A beryllium-for-aluminum substitution (site 1 of 3) in Al5 Mo1 (P6_322, No. 182) (substitution level 1/40) was studied in HSE12s, where its electronic density of states near the Fermi level (within about 0.4 eV) equals 0.151 states/eV per atom.